First-principles data

| formula | space group | functional | remark | mixing enthalpy with respect to P21/m LaPbO₂Cl and P21/m LaPbS₂Cl [meV per atom] |
|---|---|---|---|---|
| La2Pb2SO3Cl2 | Pm | r²SCAN | doubtful: the cell and its end members may not have kept one structure | 87.53 |